Simulation summary

BaSrCaF6 in Imm2 by r²SCAN => computed band gap 7.44 eV
Rb2Ag2SeTe in P-6m2 by vdW-DF3-opt2 => computed band gap 0.00 eV
PbZnTe2 in P-4m2 by HISS => computed band gap 0.65 eV
NaCaBi in F-43m by LDA (VWN) (remark: doubtful: the result may owe much to the strain of another method's geometry) => computed band gap 0.96 eV
CsCl-type potassium hydride in Pm-3m, (001) plane strained biaxially by -2.4% by HSE06 => computed band gap 3.18 eV
LaY5Al4 in P4/mmm by mBEEF => computed band gap 0.00 eV
Al2SeS in P3m1, in the Ga2SeS lattice by DD-PBE0 => computed band gap 2.29 eV
PtAuGa in P63/mmc by TASK => computed band gap 0.00 eV
HfSSe in Pnma by MS1 => computed band gap 1.13 eV
YSc2Ni3 in P4/mmm, on the lattice of YSc2Pd3 by LDA => computed band gap 0.00 eV
ZrRhAl2 in Cmcm by AM05 => computed band gap 0.00 eV
Ag2Pd3Sn2 in R3m by LDA => computed band gap 0.00 eV
Pt5PdGe2Si in Amm2 by OFR2 => computed band gap 0.00 eV
In4NAs3 in Amm2, in the In4NP3 lattice by PBEsol => computed band gap 0.00 eV
Ca5MgSe6 in Cm by r2SCANh => computed band gap 4.05 eV
magnesium aluminate spinel in Fd-3m by BEEF-vdW => computed band gap 5.32 eV
h-BN-type magnesium oxide by TPSSh => computed band gap 4.34 eV [measured: MgO (rocksalt, Fm-3m): band gap = 7.77 eV (300 K)]
Li2In2Se3Te in C2 by DD-PBE0 => computed band gap 2.55 eV
MoAl in Pmma by HSE06 => computed band gap 0.00 eV
Hf4ZnGeC2 in P-6m2, in the Hf4AuGeC2 lattice by r2SCAN+SOC => computed band gap 0.00 eV
Pb2Si3 in C2/m, in the Sn2Si3 lattice by HSE06 => computed band gap 0.00 eV
RbCrS2 in R3m by PBEsol0 (remark: doubtful: the step to a band edge, which was taken from another method's bands, may not hold here) => computed band gap 3.10 eV
Mg2Y2LuIn in P-3m1, (0001) plane strained biaxially by +1.5% by HSE06 => computed band gap 0.00 eV
ZrTaSnS6 in P3m1, in the ZrTaSnSe6 lattice by HSE12s+SOC => computed band gap 0.00 eV